DFT results

Q: What does PBE give for α-PbO2-type SnO2 (Pbcn)?
A: The θD from elastic constants is 482.4 K.
Experimentally, SnO2 (P42/mnm) has a Debye temperature of 570 K.

Task: estimate the r2SCAN result for HfNbC2 (P4/mmm).
Answer: θD from elastic constants 652.5 K

Task: estimate the r2SCAN result for KTlBr2 (P-3m1).
Answer: θD from elastic constants 123.0 K

Task: estimate the r2SCAN result for lonsdaleite (C) (P6_3/mmc).
Answer: θD from elastic constants 2285 K
Measurements on C (diamond, Fd-3m) find a Debye temperature of 1860 K.

Task: estimate the PBEsol result for tetragonal BiMgRb (P4/nmm) (lattice fixed to that of KMgBi).
Answer: θD from elastic constants 161.5 K

Task: estimate the RPBE result for Al2SbAs (P-4m2).
Answer: θD from elastic constants 324.3 K

Task: estimate the PBE result for trigonal AgTa2 (P-3m1).
Answer: θD from elastic constants 227.0 K

Task: estimate the optB88-vdW result for hexagonal VHfN2 (P-6m2).
Answer: θD from elastic constants 569.7 K

Task: estimate the PBE result for tetragonal MnMgTe2 (P-4m2).
Answer: θD from elastic constants 174.2 K

Q: What does PET-OMat-S+D3(BJ) (machine-learned potential) give for orthorhombic AlGa4In2Sb7 (Imm2)?
A: The θD from elastic constants is 230.4 K.

Q: What does r2SCAN give for orthorhombic Sc2Ag2TeSe3 (Fmm2)?
A: The θD from elastic constants is 143.4 K.

Q: What does PET-OMAD-S (machine-learned potential) give for orthorhombic WMoO5 (Amm2)?
A: The θD from elastic constants is 485.0 K.

Q: What does PET-MAD-S 1.6 (machine-learned potential) give for rhombohedral GaCuTe2 (R3m)?
A: The θD from elastic constants is 217.3 K.
In experiments on GaCuTe2 (chalcopyrite, I-42d), the Debye temperature is 183 K.

Q: What does PBE give for tetragonal ordered AlP0.5Sb0.5 (P-4m2)?
A: The θD from elastic constants is 367.9 K.

Q: What does PBEsol give for hexagonal SnCu (P6_3/mmc) (lattice fixed to that of AuSn)?
A: The θD from elastic constants is 194.5 K.

Q: What does PBEsol give for Ni (Fm-3m)?
A: The θD from elastic constants is 524.5 K.
Experimentally, it has a Debye temperature of 440 K (calorimetric).

Q: What does PET-OMat-S+D3(BJ) (machine-learned potential) give for orthorhombic Ga2B3N4P (Imm2)?
A: The θD from elastic constants is 916.6 K.

Q: What does PET-OMAD-S (machine-learned potential) give for monoclinic InAl5AsSb5 (Cm)?
A: The θD from elastic constants is 261.9 K.

Q: What does PET-OMat-S (machine-learned potential) give for TiZn2 (Fd-3m) (started as Fd-3m)?
A: The θD from elastic constants is 418.3 K.

Q: What does PBE give for tetragonal ordered Rb0.5Li0.5H (P4/mmm)?
A: The θD from elastic constants is 298.8 K.

Task: estimate the PBE result for tetragonal HfGeO4 (I-4m2).
Answer: θD from elastic constants 422.4 K

Q: What does r2SCAN give for NbMoAl6 (Cmmm)?
A: The θD from elastic constants is 613.0 K.

Q: What does PBEsol give for orthorhombic ordered Sn0.125Si0.875 (Amm2)?
A: The θD from elastic constants is 494.1 K.

Task: estimate the PBEsol result for LiIrIn2 (Fm-3m).
Answer: θD from elastic constants 265.1 K